Cs4Na3LiSe4 [#121] was studied in LDA, where its electron effective mass equals 0.23 electron masses. Within r2SCAN, Al3AsSb2 [#44] is found to have an electron effective mass of 0.36 electron masses. TlInTeS4 [#82] was studied in r2SCAN, where its electron effective mass equals 0.44 electron masses. Within PBEsol, Cs3NaAu2AsP [Pm] (remark: doubtful: it relaxed to a cell whose proportions differ from the given one's by over 8%) is found to have an electron effective mass of 0.43 electron masses. Within r2SCAN, ScSbO4 [#14] is found to have an electron effective mass of 0.47 electron masses. Mg3ZnSe3Te [Cm] was studied in PBEsol, where its electron effective mass equals 0.16 electron masses. Tl4Au4Se2TeS [#44] was studied in HISS, where its electron effective mass equals 0.28 electron masses. LiCaCl3 [#161] was studied in PBEsol, where its electron effective mass equals 0.44 electron masses.